Computed values

Ge(100)-2×1 with both atoms of every dimer capped by a single H, reaction Ge-H* + GaMe3 → Ge-GaMe2* + CH4 (ligand exchange on a hydrogen-ended surface), lateral cell area of 1.28 nm²; rev-vdW-DF2//r2SCAN+rVV10 (remark: not checked against measurements); adsorption energy before reaction (negative if bound) -0.44 eV; overall reaction energy, from separated reactants to separated products -1.15 eV; energy of reaction from isolated reactants to adsorbed products, before any product desorbs -1.27 eV; energy cost of desorbing the gaseous product from the surface 0.12 eV
MgF2(110), ligand transfer F* + SiHCl(CH3)2 → H* + SiFCl(CH3)2, which hands H to a top Mg atom (originally bonded to 5 F), 1.58 nm² cell; rev-vdW-DF2//r2SCAN+rVV10 (remark: not checked against measurements); adsorption energy before reaction (negative if bound) -0.87 eV; energy of reaction from the isolated reactants to the adsorbed products, without desorption 0.71 eV
(101)-oriented α-cristobalite SiO2 with 4.9 single surface silanol groups per square nanometer, etch step (*O)TiF3 + H2O(g) → *OH + TiF3(OH)(g) (H2O breaking the last Ti-O back bond; once the site has reacted with 2 HF; Ti in place of the reacting Si atom; the site also has a dative bond to *OH), 1.63 nm² slab model; r2SCAN+rVV10 (remark: not checked against measurements); reactant adsorption energy (negative if bound) -0.62 eV; energy of the separated products relative to the separated reactants 0.83 eV; ΔE on going from isolated reactants to isolated products at the preferred site among those tested 0.76 eV; ΔE_rxn from isolated reactants to adsorbed products (before desorption) -0.35 eV; energy required to desorb the volatile reaction product 1.18 eV
otherwise H-covered diamond(111), reaction H2O(g) → OH* + H* (dissociative adsorption) at two neighbouring top atoms (bare C and bare C), 0.88 nm² cell; r2SCAN+rVV10 (remark: not checked against measurements; a structure isn't fully relaxed; its electronic state is in doubt); adsorption energy before reaction (negative if bound) -0.34 eV; reaction energy with the separated reactants as the zero of energy, to the product -3.28 eV
bare Si(100)-p(2×2) with buckled dimers, reaction Sn(NMe2)4 → Sn(NMe2)3* + NMe2* (dissociative adsorption), lateral cell size 1.18 nm²; RPBE//r2SCAN+rVV10 (remark: not checked against measurements); reactant adsorption energy (negative if bound) 0.28 eV; E_rxn of the product vs. separated reactants -2.51 eV; E_product − E_separated reactants at the lowest-energy site found -2.98 eV
GaN (0001) face covered with adsorbed hydrogen, reaction SiH2Cl2(g) + H* → SiH2Cl* + HCl(g) (exchange with a surface group; the molecule's Cl atom bonds to the surface group's H atom, and the rest of the molecule stays on the surface) at a surface Ga atom, three-quarters of the surface atoms H-terminated, A = 1.05 nm² per cell; HSE06-D3(BJ)//r2SCAN+rVV10 (remark: not checked against measurements); adsorption energy before reaction (negative if bound) -0.84 eV; overall reaction energy, from separated reactants to separated products 0.50 eV; energy of reaction from isolated reactants to adsorbed products, before any product desorbs -0.40 eV; energy cost of desorbing the gaseous product from the surface 0.90 eV
Cl-terminated Ge(001)-(2×1), reaction GeCl2(g) + Cl* → GeCl3* (insertion in a surface bond) at a surface Sn atom next to Ge, lateral cell area of 2.56 nm²; HSE06-D3(BJ)//r2SCAN+rVV10 (remark: not checked against measurements); adsorption energy before reaction (negative if bound) -0.50 eV; reaction energy with the separated reactants as the zero of energy, to the product -0.91 eV
clean (001) surface of anatase TiO2, etch step NF3(g) → 2 F (each on 1 Ti) + NF (on 1 O), with the surface's Ti-O and Ti-O parted (NF3 breaking its N-F bond), A = 1.28 nm² per surface cell; r2SCAN+rVV10 (remark: not checked against measurements; the surface is metastable, as it has a lower form); adsorption energy before reaction (negative if bound) -0.38 eV; reaction energy with the separated reactants as the zero of energy -4.96 eV
LiF (100) surface, ligand transfer F* + SnCl2 → Cl* + SnFCl, which hands Cl to a top Li atom (originally bonded to 5 F), A = 1.18 nm² per surface cell; rev-vdW-DF2//r2SCAN+rVV10 (remark: not checked against measurements); adsorption energy before reaction (negative if bound) -0.82 eV; energy change of reaction at infinite separation of reactants and products, using the lowest-energy form of the surface found 0.60 eV
hydroxylated monoclinic ZrO2(001), with 7.5 bridging OH per nm², reaction O-Zr(C5H5)(NMe2)2* + H2O → O-Zr(C5H5)(NMe2)(OH)* + HNMe2 (co-reactant's ligand exchange; following O-H* + ZrCp(NMe2)3 → O-Zr(C5H5)(NMe2)2* + HNMe2; the grafted Zr is bonded to two O and one OH of the surface), 1.07 nm² cell; r2SCAN+rVV10 (remark: not checked against measurements); reactant adsorption energy (negative if bound) -0.95 eV; energy of the separated products relative to the separated reactants -0.46 eV; final-state energy with the by-product desorbed, referenced to the isolated reactants (best site found) -1.26 eV; E(adsorbed products before desorption) − E(separated reactants) -1.33 eV; ΔE for desorption of the volatile product 0.86 eV
non-crystalline GaF3, ligand transfer F* + Hacac → acac* + HF, which hands acac to a top Ga atom (originally bonded to 5 F), A = 1.39 nm² per surface cell; ωB97M-V//r2SCAN+rVV10 (remark: not checked against measurements; one site of one small amorphous model); adsorption energy before reaction (negative if bound) -1.56 eV; energy change of reaction at infinite separation of reactants and products, using the lowest-energy form of the surface found -1.04 eV
AlN(10-10) terminated by Al–NH2 and N–H groups (one per surface Al and N, respectively), reaction N-AlMeCl* + H → N-AlMe* + HCl (ligand's removal by a hydrogen atom; following N-H* + AlMe2Cl → N-AlMeCl* + CH4; the grafted Al is bonded to one N and one NH2 of the surface), lateral cell size 0.93 nm²; HSE06-D3(BJ)//r2SCAN+rVV10 (remark: not checked against measurements); reactant adsorption energy (negative if bound) 0.03 eV; energy of the separated products relative to the separated reactants 1.06 eV; E(adsorbed products before desorption) − E(separated reactants) 1.42 eV
β-Si3N4(0001) (NH2: 6.0/nm², NH: 6.0/nm²), reaction N-SiHCl2* + NH2 → N-SiCl2* + NH3 (hydrogen abstraction by a radical; following N-H* + SiHCl3 → N-SiHCl2* + HCl; the grafted Si is bonded to one NH of the surface), lateral cell size 1.50 nm²; HSE06-D3(BJ)//r2SCAN+rVV10 (remark: not checked against measurements; no other adsorption site was searched); reactant adsorption energy (negative if bound) -0.23 eV
clean (10-10) facet of wurtzite-structure ZnO, ligand transfer O* + PF5 → O-PF4* + F*, which hands F to a top Zn atom (originally bonded to 3 O), A = 1.34 nm² per surface cell; HSE06-D3(BJ)//r2SCAN+rVV10 (remark: not checked against measurements); adsorption energy before reaction (negative if bound) -1.99 eV; reaction energy with the separated reactants as the zero of energy -1.83 eV
hydroxylated h-La2O3(0001) with 10.0 OH/nm², reaction O-H* + TiCl4 → O-TiCl3* + HCl (first ligand exchange), lateral cell area of 1.20 nm²; ωB97M-V//r2SCAN+rVV10 (remark: not checked against measurements; other bonds change too); adsorption energy before reaction (negative if bound) -3.82 eV
ZnF2(110), ligand transfer F* + AlCl(CH3)2 → CH3* + AlFCl(CH3), which hands CH3 to a top Zn atom (originally bonded to 5 F; already with 1 CH3 in place of as many F), 1.65 nm² cell; r2SCAN+rVV10 (remark: not checked against measurements); adsorption energy before reaction (negative if bound) -2.22 eV; energy of reaction from the isolated reactants to the adsorbed products, without desorption -1.31 eV
non-crystalline AlOF, ligand transfer F* + Ga(NMe2)3 → NMe2* + GaF(NMe2)2, which hands NMe2 to a top Al atom (originally bonded to 4 F and 2 O), A = 1.39 nm² per surface cell; RPBE//r2SCAN+rVV10 (remark: not checked against measurements; one site of one small amorphous model; the starting site has a lower form); adsorption energy before reaction (negative if bound) -1.19 eV; net reaction energy including product desorption, relative to the separated reactants 0.37 eV; energy of reaction from the isolated reactants to the adsorbed products, without desorption -0.24 eV; desorption energy of the gaseous reaction product 0.60 eV
clean In2O3(111), bixbyite (D5_3) structure, ligand transfer O* + MoF6 → O-MoF5* + F*, which hands F to a top In atom (originally bonded to 5 O), A = 1.78 nm² per surface cell; r2SCAN+rVV10 (remark: not checked against measurements); adsorption energy before reaction (negative if bound) -1.94 eV
4H-SiC(0001) with every top-layer Si capped by one OH, reaction O-H* + TiCl4 → O-TiCl3* + HCl (first ligand exchange), lateral cell size 0.98 nm²; HSE06-D3(BJ)//r2SCAN+rVV10 (remark: not checked against measurements; on the hexagonally stacked one of this polytype's two terraces); reactant adsorption energy (negative if bound) -0.52 eV; energy of the separated products relative to the separated reactants -0.43 eV; final-state energy with the by-product desorbed, referenced to the isolated reactants (best site found) -0.65 eV; E(adsorbed products before desorption) − E(separated reactants) -0.78 eV; ΔE for desorption of the volatile product 0.35 eV
adsorbate-free monoclinic WO3(001), reaction WF6 → WF5* + F* (dissociative adsorption), lateral cell area of 1.08 nm²; rev-vdW-DF2//r2SCAN+rVV10 (remark: not checked against measurements); adsorption energy before reaction (negative if bound) -0.45 eV; reaction energy with the separated reactants as the zero of energy, to the product -0.29 eV; best-site reaction energy, separated reactants to product (best of the sites found) -0.57 eV
YF3(010), ligand transfer F* + Si(CH3)4 → CH3* + SiF(CH3)3, which hands CH3 to a top Y atom (originally bonded to 8 F), 1.66 nm² cell; r2SCAN+rVV10 (remark: not checked against measurements); adsorption energy before reaction (negative if bound) -0.44 eV; net reaction energy including product desorption, relative to the separated reactants 1.27 eV; energy of reaction from the isolated reactants to the adsorbed products, without desorption 0.50 eV; desorption energy of the gaseous reaction product 0.77 eV
HfF4(-111), ligand transfer F* + HCl → Cl* + HF, which hands Cl to a top Hf atom (originally bonded to 6 F), 1.78 nm² cell; RPBE//r2SCAN+rVV10 (remark: not checked against measurements); adsorption energy before reaction (negative if bound) 0.47 eV; net reaction energy including product desorption, relative to the separated reactants 0.30 eV; energy of reaction from the isolated reactants to the adsorbed products, without desorption 0.38 eV; desorption energy of the gaseous reaction product -0.08 eV
hydroxylated α-Al2O3(0001), with 15.3 bridging OH per nm², reaction O-H* + SnMe4 → O-SnMe3* + CH4 (first ligand exchange), 1.37 nm² cell; RPBE//r2SCAN+rVV10 (remark: not checked against measurements); reactant adsorption energy (negative if bound) 0.31 eV; energy of the separated products relative to the separated reactants 0.08 eV; final-state energy with the by-product desorbed, referenced to the isolated reactants (best site found) 0.07 eV; E(adsorbed products before desorption) − E(separated reactants) 0.17 eV; ΔE for desorption of the volatile product -0.09 eV
bare MgO(100) surface, ligand transfer O* + BBr3 → O-BBr2* + Br*, which hands Br to a top Mg atom (originally bonded to 5 O), A = 1.41 nm² per surface cell; HSE06-D3(BJ)//r2SCAN+rVV10 (remark: not checked against measurements); adsorption energy before reaction (negative if bound) -2.80 eV
clean Au(111), etch step HCl(g) → Cl (on 3 Au) + H (on 1 Au) (HCl breaking its H-Cl bond), A = 1.16 nm² per surface cell; rev-vdW-DF2//r2SCAN+rVV10 (remark: not checked against measurements); adsorption energy before reaction (negative if bound) -0.18 eV; reaction energy with the separated reactants as the zero of energy 0.14 eV
hydroxylated β-Ga2O3(010), with 5.8 terminal OH and 5.8 bridging OH per nm², reaction O-H* + Ga(NMe2)3 → O-Ga(NMe2)2* + HNMe2 (first ligand exchange), 1.37 nm² cell; ωB97M-V//r2SCAN+rVV10 (remark: not checked against measurements); adsorption energy before reaction (negative if bound) -1.88 eV; best-site reaction energy including product desorption, from separated reactants to separated products (best of the sites found) -2.10 eV
otherwise unpassivated GaN(10-10) surface, reaction NH3(g) + CH3* → NH2* + CH4(g) (exchange with a surface group; the molecule's H atom bonds to the surface group's C atom, and the rest of the molecule stays on the surface) at a surface In atom next to N, co-adsorbed H on an adjacent N, slab supercell with 1.32 nm² surface area per side; ωB97M-V//r2SCAN+rVV10 (remark: not checked against measurements); adsorption energy before reaction (negative if bound) -1.61 eV; overall reaction energy, from separated reactants to separated products -0.59 eV; energy of reaction from isolated reactants to adsorbed products, before any product desorbs -0.89 eV; energy cost of desorbing the gaseous product from the surface 0.30 eV
clean GaAs(111)A-2×2, reaction Zn(C2H5)2(g) → ZnC2H5* + C2H5* (dissociative adsorption; ZnC2H5 goes to the As atom and C2H5 to the Ga atom) at two bonded surface atoms (bare Ga and bare As), 1.66 nm² cell; ωB97M-V//r2SCAN+rVV10 (remark: not checked against measurements); adsorption energy before reaction (negative if bound) -0.68 eV; reaction energy with the separated reactants as the zero of energy, to the product -1.90 eV
adsorbate-free monoclinic HfO2(-111), reaction ZrCp(NMe2)3 → Zr(C5H5)(NMe2)2* + NMe2* (dissociative adsorption), lateral cell area of 1.31 nm²; r2SCAN+rVV10 (remark: not checked against measurements; a more strongly bound state lies off this path); adsorption energy before reaction (negative if bound) -2.91 eV